WC gives Ag4Au2InSn (P3m1, #156) (1/1 superlattice) a D(E) averaged from about 0.4 eV below to about 0.4 eV above EF of 0.297 states/eV per atom.
SCAN+rVV10 gives SrCuSi2 (Cmcm) a D(E) averaged from about 0.4 eV below to about 0.4 eV above EF of 0.318 states/eV per atom.
DFT-HSE06 predicts that ScIr2Ge (I4/mmm, #139) has a D(E) averaged from about 0.4 eV below to about 0.4 eV above EF of 0.184 states/eV per atom.
AM05 gives Ta2Nb5V5 (P2/m) (1 + 1 superlattice) a D(E) averaged from about 0.4 eV below to about 0.4 eV above EF of 1.502 states/eV per atom.
DFT-r2SCAN predicts that YGaGe2 (P4/mmm, #123) has a D(E) averaged from about 0.4 eV below to about 0.4 eV above EF of 0.358 states/eV per atom.
WC predicts that NiPtAuZn (P4/mmm, #123) (1/1 superlattice) has a D(E) averaged from about 0.4 eV below to about 0.4 eV above EF of 0.944 states/eV per atom, a spin polarisation of the electronic states near the Fermi level of -11.41 % and a largest single-site spin moment (m_max) of 0.175 μB.
DFT (LDA) predicts that Cs5KSbAs (P-6m2, #187) (1/1 superlattice) has a D(E) averaged from about 0.4 eV below to about 0.4 eV above EF of 0.571 states/eV per atom.
GFN1-xTB (tight binding) predicts that TiSe (P-6m2) has a D(E) averaged from about 0.4 eV below to about 0.4 eV above EF of 3.571 states/eV per atom.
LDA (VWN) predicts that La2FeIrPd2Sb4 (P4mm, #99) (1/1 superlattice) has a D(E) averaged from about 0.4 eV below to about 0.4 eV above EF of 0.654 states/eV per atom.
BLYP gives PtCu3 (I4/mmm, #139) a D(E) averaged from about 0.4 eV below to about 0.4 eV above EF of 0.296 states/eV per atom.
SCAN+rVV10 gives SrCaMg2Cu4 (P4/mmm, #123) (1/1 superlattice) a D(E) averaged from about 0.4 eV below to about 0.4 eV above EF of 0.418 states/eV per atom.
DFT-r2SCAN gives HfTiIr2 (P4/mmm, #123) (1/1 superlattice) a D(E) averaged from about 0.4 eV below to about 0.4 eV above EF of 0.797 states/eV per atom.
DFT-r2SCAN predicts that Sr2AlInBi4 (Pmma, #51) (2/2 superlattice) (remark: doubtful: the k-mesh, or the interpolation on it, may be too coarse) has a D(E) averaged from about 0.4 eV below to about 0.4 eV above EF of 0.428 states/eV per atom.
optB86b-vdW predicts that Cr4Mn6AlIn (P4/mmm, #123) (1/1 superlattice) has a D(E) averaged from about 0.4 eV below to about 0.4 eV above EF of 0.957 states/eV per atom.
DFT-PBEsol gives ZrTiSi2 (Pmmm, #47) a D(E) averaged from about 0.4 eV below to about 0.4 eV above EF of 0.566 states/eV per atom.
DFT-PBEsol gives LaZrScSi (C2/m) (2 + 2 superlattice) a D(E) averaged from about 0.4 eV below to about 0.4 eV above EF of 1.254 states/eV per atom.
DFT (LDA) gives Ti2RhAu3 (P4mm, #99) a D(E) averaged from about 0.4 eV below to about 0.4 eV above EF of 0.681 states/eV per atom.
DFT-r2SCAN gives MoWIr2Co4 (Cm, #8) (2/2 superlattice) a D(E) averaged from about 0.4 eV below to about 0.4 eV above EF of 0.608 states/eV per atom, a spin polarisation of the electronic states near the Fermi level of -2.13 % and a largest single-site spin moment (m_max) of 1.293 μB.
DFT-PBEsol predicts that MnAsTe2 (P-3m1, #164) (3/3 superlattice) has a D(E) averaged from about 0.4 eV below to about 0.4 eV above EF of 0.630 states/eV per atom, a spin polarisation of the electronic states near the Fermi level of -20.14 % and a largest single-site spin moment (m_max) of 3.945 μB.
DFT-r2SCAN gives PuGaSn (P6/mmm, #191) (1/1 superlattice) a D(E) averaged from about 0.4 eV below to about 0.4 eV above EF of 1.144 states/eV per atom, a spin polarisation of the electronic states near the Fermi level of 61.27 % and a largest single-site spin moment (m_max) of 5.468 μB.
DFT-r2SCAN gives MoWFe6 (C2/m, #12) (2/2 superlattice) (remark: doubtful) a D(E) averaged from about 0.4 eV below to about 0.4 eV above EF of 0.703 states/eV per atom, a spin polarisation of the electronic states near the Fermi level of 25.98 % and a largest single-site spin moment (m_max) of 2.741 μB.
mBEEF predicts that HfTiCSi (Pm, #6) has a D(E) averaged from about 0.4 eV below to about 0.4 eV above EF of 0.377 states/eV per atom.
DFT-HSE06 gives PdRu (P-6m2) (1 + 1 superlattice) a D(E) averaged from about 0.4 eV below to about 0.4 eV above EF of 0.945 states/eV per atom.
In the lab, Sn (I41/amd) shows a shear modulus of 18.4 GPa (cast) and a Young's modulus of 55 GPa (298 K). DFT-PBEsol gives bct tin (I4/mmm, #139) a D(E) averaged from about 0.4 eV below to about 0.4 eV above EF of 0.539 states/eV per atom, a G_VRH of 12.59 GPa, an E_Hill of 35.11 GPa, a C11 of 59.86 GPa, a C12 of 49.69 GPa and a C13 of 52.63 GPa.
MS2 predicts that 1T-tantalum diselenide has a D(E) averaged from about 0.4 eV below to about 0.4 eV above EF of 0.477 states/eV per atom.
DFT-PBEsol gives NiPdB (P4/nbm, #125) (2/2 superlattice) a D(E) averaged from about 0.4 eV below to about 0.4 eV above EF of 0.572 states/eV per atom.
DFT-r2SCAN predicts that Ti6SnGeN2 (Amm2) (1 + 1 superlattice) has a D(E) averaged from about 0.4 eV below to about 0.4 eV above EF of 0.588 states/eV per atom.
TASK predicts that Fe2Co4AlGa (P4/nmm) (2 + 2 superlattice) has a D(E) averaged from about 0.4 eV below to about 0.4 eV above EF of 0.490 states/eV per atom, a spin polarisation of the electronic states near the Fermi level of -31.04 % and a largest single-site spin moment (m_max) of 3.075 μB.
HSE06+D3(BJ) gives 1T-niobium disulfide (P-3m1, #164) a D(E) averaged from about 0.4 eV below to about 0.4 eV above EF of 0.431 states/eV per atom.
When Au (fcc, Fm-3m) is measured, the shear modulus is 28 GPa (polycrystal) and the Young's modulus is 79 GPa (293 K, annealed). DFT-PBEsol gives 2H-gold a D(E) averaged from about 0.4 eV below to about 0.4 eV above EF of 0.295 states/eV per atom, a G_VRH of 29.86 GPa, an E_Hill of 84.69 GPa, a C11 of 223.6 GPa, a C12 of 167.0 GPa and a C13 of 136.8 GPa.
DFT-r2SCAN gives SrFeCoP2 (I-4m2, #119) a D(E) averaged from about 0.4 eV below to about 0.4 eV above EF of 0.429 states/eV per atom.
HSE06+D3(BJ) predicts that 1T-VSeS (1/1 superlattice) has a D(E) averaged from about 0.4 eV below to about 0.4 eV above EF of 0.460 states/eV per atom.